Computed values

1. reaction MoCp2Cl2* + O* → MoCpCl2* + cyclo[CH(O)CHCHCHCH]* on Mo(110): optB88-vdW//rev-vdW-DF2 (remark: the same calculation in rev-vdW-DF2 missed its lab check; the barrier may be far too high, as the path may not begin at the reactant's lowest pose; only an estimate, as no saddle converged; further bonds break past the saddle) Ea relative to separately adsorbed reactants 0.94 eV
2. OH-terminated amorphous Ta₂O₅ (4.7 OH nm⁻²), reaction O-H* + Ru(EtCp)2 → O-Ru(EtCp)* + EtCpH (Ru(EtCp)2 = bis(ethylcyclopentadienyl)ruthenium) at a full inhibitor layer of ethanol (bound by EtOH + OH* → C2H5O* + H2O; 4.7 per nm²), less one molecule per cell,, 1.27 nm² cell, gas at 10 Pa: transition-state theory on optB88-vdW//r²SCAN+rVV10 (remark: not checked against measurements; from a constrained structure, not a true saddle; one patch of a glass that a learned potential made; the slab has a lower form; with estimated vibrations) activation energy of the reaction from the adsorbed state, from the local Arrhenius slope at 250 °C 1.63 eV, log10 of the first-order rate constant for reaction of the adsorbed species, in s⁻¹, at 250 °C -3.6, log10 of the back-reaction rate constant in s⁻¹ at 250 °C 9.9, log10 of the reactive uptake coefficient at 250 °C -12.7
3. gas-phase electron-impact dissociative ionization e + CF₂Br → CFBr⁺ + F + 2e: r²SCAN-D4//ωB97X-D3(BJ) (remark: not checked against measurements) thermochemical threshold at 0 K 13.86 eV
4. cubic boron arsenide, Sb_As, neutral: r²SCAN + T-matrix (remark: not checked against measurements) resonant frequency of phonon–defect scattering 4.1 THz
5. wurtzite GaN with B on 8.33% of the cation sites, (0001) film at -3% biaxial strain, one quasi-random Ga44B4N48 cell: r2SCAN meta-GGA (remark: not checked against measurements) cell length a 3.038 Å, c-axis lattice constant 5.180 Å
6. Ru(0001), with a quarter layer of O in hcp hollows (2×2), F atom (bonded to Mo, and to Ru of the surface; one of 3 alike) of intact adsorbed MoF6, coverage 0.99 per nm²: r²SCAN on r²SCAN+rVV10 geometries (remark: partly dissociated, with a bond stretched by over 18%) atoms-in-molecules (AIM) charge on F in the ground state -0.66 e, final-state Bader charge of F, including the core-hole charge -0.03 e, adsorbate's uptake of Bader electrons in response to core ionisation (overstates the charge transfer) 0.58, peak-to-peak variation of the initial-state fluorine 1s shift among like atoms 0.24 eV
7. InGaZnO₄ (amorphous, low density, 5.53 g/cm³), O atom (bonded to 1 In, 1 Ga and 1 Zn; 2.90 Å from the defect) at an O vacancy holding two H (charge +2; as one H on metal and a hydroxyl; the missing O was bonded to 2 In, 1 Ga and 1 Zn; nearest metals Ga at 1.7 Å, Zn at 2.0 Å, In at 2.6 Å, In at 2.9 Å and Ga at 3.1 Å): HSE06 on r²SCAN geometries (remark: such values missed their lab check; a learned potential made the glass) ¹⁷O QCC (C_Q) 5.93 MHz
8. an adatom of O on the S face on free-standing monolayer MoSSe (Janus 2H): r²SCAN+rVV10 (remark: not checked against measurements) binding energy of the free neutral atom to the sheet (positive if bound) 3.40 eV
9. α-quartz SiO2 (P3221), interstitial C, charge 0, C1 symmetry, local vibrational mode: the 2nd highest of 2, an asymmetric Si-C-Si stretch, in a phonon gap: r2SCAN meta-GGA (remark: its lab check passed, but had no case like this) harmonic wavenumber 1018 1/cm, vibrational frequency in the harmonic approximation with the defect's C labelled as ¹³C rather than ¹²C 990 1/cm
10. t-HfO₂:Ba (P42/nmc) with 3.12% Ba on the cation sublattice and 1.56% charge-compensating V_O on the O sublattice, clamped to the polar phase's (111) plane at -2% biaxial strain, in its own lowest orientation, one quasi-random Hf31BaO63 cell: r²SCAN+rVV10 (remark: the tetragonal cell is distorted, and is tetragonal only on average) average dynamical charge of Ba, Born (transverse) 2.83 e, average dynamical charge of Hf, Born (transverse) 5.21 e, average dynamical charge of O, Born (transverse) -2.61 e
11. Mo(CH3C(CH2)(CH3)N) adsorbed on Mo/Si-terminated tetragonal MoSi2(110): rev-vdW-DF2 shortest N–Mo bond length between adsorbate and surface 2.29 Å, d(C–H) in the adsorbate 1.16 Å, carbon–carbon bond length in the adsorbate 1.53 Å, d(Mo–N) in the adsorbate 2.02 Å, d(C–N) in the adsorbate 1.48 Å
12. OH-terminated amorphous Al₂O₃ (7.2 OH nm⁻²), reaction O-H* + MoCp2H2 → O-MoH2(C5H5)* + CpH (MoCp2H2 = bis(cyclopentadienyl)dihydridomolybdenum) at a full inhibitor layer of acetylacetone (enol) (bound by Hacac + OH* → C5H7O2* + H2O; 3.6 per nm²), less one molecule per cell,, 1.11 nm² cell: rev-vdW-DF2//r²SCAN+rVV10 (remark: not checked against measurements; one patch of a glass that a learned potential made; the slab has a lower form) E(adsorbed products) − E(separated reactants) 2.06 eV
13. gaseous SiFBr3⁻, doublet, anion of: tribromofluorosilane: ωB97X-D3(BJ) lowest Hirshfeld spin population on a single Br atom 0.08, highest Hirshfeld spin population among the bromine atoms 0.22
14. monoclinic zirconium dioxide (P2₁/c, No. 14), As_O, on the 4e site with 3 Zr + 1 O neighbours at a mean 2.21 Å: r²SCAN with HSE06 band edges (remark: an unsure finite-size correction; the host's gap may be too narrow; this method missed its lab check) (+5/+3) level relative to the valence band maximum 2.10 eV, (+5/+3) level's depth below the conduction band minimum 3.11 eV
15. NiSi (Pnma), Zn migration by the interstitial mechanism, axes b < a < c: optB86b-vdW on r²SCAN geometries (remark: not checked against measurements) migration barrier Em (∥ [010]) 1.35 eV, activation energy for migration within the (100) plane 1.56 eV, migration energy for three-dimensional diffusion 1.78 eV, solution energy at the highest saddle point, relative to bulk Zn 3.64 eV
16. aqueous-phase hydrolysis of the Ge-O linkage by H₃O⁺ in the GeCl(OH)₂-OGeH₃ cluster representing GeO₂, 3 further explicit waters, etchant at 1 mol/L, an alternative to the lowest path found, associative path: r²SCAN-D4/SMD//B3LYP-D4 (remark: this method missed its lab check) activation free energy at 25 °C (largest rise from the reactants or any earlier minimum) 53.1 kJ/mol
17. gas-phase dissociation AlCl(SMe)⁻ → Al(SMe) + Cl⁻: ωB97M-V//ωB97X-D3(BJ) (remark: not checked against measurements) E_diss at 0 K 1.79 eV
18. [Ni(C₂H₃N₃)(H₂O)₅]²⁺ in aqueous solution, octahedral, triplet, ligand bound by 1 ring N, protonated at ring N; ligand, in any protonation state: 1,2,3-triazole: B3LYP-D4/C-PCM with no outer waters (remark: a structure keeps a stray imaginary mode) bond distance from Ni to the endocyclic N atom of the ligand 2.057 Å, d(Ni–OH2) 2.098 Å
19. indium nitride (P6₃mc, No. 186), Se_N at the (0001) I2 stacking fault, charge +1: PBEsol on r²SCAN geometries (remark: not checked against measurements) dopant segregation energy at the site closest to the fault plane, taken from the side of the polar fault with the lower dopant energy, negative values meaning segregation is favored -0.020 eV, dopant segregation energy at the most favorable site near the fault, taken from the side of the polar fault with the lower dopant energy, negative values meaning segregation is favored -0.029 eV
20. reaction chd* → cyclo[CH2CHCHCHCHCH]* + H* on Si-terminated C49-TiSi2(021) (axes a < c < b), chd: 1,3-cyclohexadiene: rev-vdW-DF2 (remark: not checked against measurements; the surface itself rearranges) ΔEr (each adsorbed species calculated separately) -0.03 eV
21. isolated neutral Be–Rb diatomic system, lowest electronic state found, head-on collision, by centre-of-mass energy: scalar-relativistic ωB97M-V (remark: not checked against measurements) classical turning point at 1 eV 2.454 Å, classical turning point at 3 eV 1.965 Å, classical turning point at 10 eV 1.436 Å, classical turning point at 30 eV 1.103 Å, classical turning point at 100 eV 0.787 Å, classical turning point at 300 eV 0.539 Å
22. SiH adsorbate on the Si termination of TiSi(210) (axis convention b < c < a): optB88-vdW//rev-vdW-DF2 (remark: the same calculation in rev-vdW-DF2 missed its lab check) formation energy referenced to gas-phase SiH₄ and H₂ -0.06 eV
23. the reaction CH2NH2* → CHNH2* + H* on N-terminated ε-TaN(10-11): harmonic transition-state theory on optB88-vdW//rev-vdW-DF2 (remark: the same calculation in rev-vdW-DF2 missed its lab check on barriers) log₁₀ of the forward rate constant kf (s⁻¹) at 200 °C 5.4, log₁₀ of the forward rate constant kf (s⁻¹) at 300 °C 6.7, log₁₀ of the forward rate constant kf (s⁻¹) at 400 °C 7.6, base-10 logarithm of the per-site reverse rate constant in s⁻¹ at 300 °C and unit coverages 0.9
24. adsorbate-free Rh(111), Cl atom (in Cl4Mo; bonded to Mo, and to Rh of the surface; one of 2 alike) of the adsorbed product of the step MoCl5 → MoCl4* + Cl*, coverage 1.01 per nm²: r²SCAN on r²SCAN+rVV10 geometries (remark: the product may have lower forms) atoms-in-molecules (AIM) charge on Cl in the ground state -0.49 e, final-state Bader charge of Cl, including the core-hole charge -0.01 e, adsorbate's uptake of Bader electrons in response to core ionisation (overstates the charge transfer) 0.74
25. isolated neutral Mo–Ba diatomic system, lowest electronic state found, spin-unrestricted: scalar-relativistic r²SCAN S² expectation value at an internuclear distance of 0.35 Å 2.01, S² expectation value at an internuclear distance of 0.4 Å 2.01, S² expectation value at an internuclear distance of 0.45 Å 2.01, S² expectation value at an internuclear distance of 0.5 Å 2.01, S² expectation value at an internuclear distance of 0.6 Å 2.00, S² expectation value at an internuclear distance of 0.7 Å 6.07
26. OH/4H-SiC(0001) (1 OH per surface Si site), etch step (*C)3Si(OH) + HCl(g) → (*C)3SiCl + H2O(g) (HCl replacing OH), 0.98 nm² cell: HSE06-D3(BJ)//r²SCAN+rVV10 (remark: r2SCAN+rVV10 missed its lab check on barriers; on the hexagonally stacked one of this polytype's two terraces; the saddle may be that of another motion) activation barrier relative to the adsorbed reactants 2.67 eV, barrier height relative to the separated reactants 2.34 eV, reverse barrier height measured from the adsorbed product state 2.49 eV
27. reactant complex of the gas-phase oxidative addition Ir(acac) + SiH2Cl2 → Ir(SiH2Cl)(acac)Cl, singlet; acac: acetylacetonate: PW6B95-D3(BJ)//ωB97X-D3(BJ) (remark: not checked against measurements) ΔH_298 with respect to the isolated reactants -90.2 kJ/mol
28. H-covered Ge(110), reaction Si3H8(g) + H* → SiH3* + Si2H6(g) (exchange with a surface group; the two bonds swap partners) at a surface Ge atom, 1.36 nm² cell: transition-state theory on RPBE//r²SCAN+rVV10 (remark: not checked against measurements; a lower path may exist) log rate (base 10, s⁻¹ per free site) with the gas at 1 Torr as the initial state, at 300 °C -21.1, log rate (base 10, s⁻¹ per free site) with the gas at 1 Torr as the initial state, at 400 °C -17.8, log rate (base 10, s⁻¹ per free site) with the gas at 1 Torr as the initial state, at 500 °C -15.3
29. the reaction AlI3* → AlI2* + I* on Al/Rh-terminated RhAl(110): harmonic transition-state theory on r²SCAN+rVV10//rev-vdW-DF2 (remark: the same calculation in rev-vdW-DF2 missed its lab check on barriers; a pose with a barely broken bond is lower; it probably has a faster way to split; no saddle, as the path falls straight to the products) base-10 logarithm of the per-site reverse rate constant in s⁻¹ at 300 °C and unit coverages 10.2
30. Sn-substituted GaN (P63mc, Ga-site dopant fraction 2.78%, dopant concentration 1.2×10²¹ cm⁻³), periodic array of neutral dopants, at the undoped r2SCAN lattice: r2SCAN meta-GGA (remark: not checked against measurements) mean normal strain (εxx + εyy + εzz)/3 on freeing the cell 0.459 %, fractional change in the c lattice constant if the supercell were relaxed 0.536 %, lattice strain ε⊥c for an unconstrained cell 0.421 %, dopant lattice expansion coefficient β = (Δa/a)/N 3.76 Å^3, calculated ΔEg from dopant-induced strain only -0.096 eV
31. adsorbate-free Cu(111), Mo atom (bonded to 6 F) of intact adsorbed MoF6, coverage 1.14 per nm²: r²SCAN ΔSCF on r²SCAN+rVV10 geometries (remark: not checked against measurements; about the mean of a spin-split line; less sure for a transition metal in a compound) ΔBE(Mo 3d5/2) vs. Mo bonded to 6 F in gas-phase MoF₆, after adding the work function Φ of the adsorbate-free surface -8.83 eV, initial-state component of the Mo 3d5/2 XPS chemical shift with respect to Mo coordinated by 6 F in gaseous MoF₆, after addition of the adsorbate-free substrate's work function -3.50 eV, core-hole screening part of ΔEB(Mo 3d5/2) relative to Mo coordinated by 6 F in MoF₆(g), with the adsorbate-free work function Φ added -5.33 eV
32. beta-Ga2O3 (C2/m), interstitial Pt: r²SCAN with HSE06 band edges (remark: a lower state may be missing; spin-orbit coupling matters here, and is left out; less sure for a partly filled d or f shell; an unsure finite-size correction; the host's gap may be too narrow) (+4/+2) level relative to the valence band maximum 1.69 eV, (+4/+2) level's depth below the conduction band minimum 2.51 eV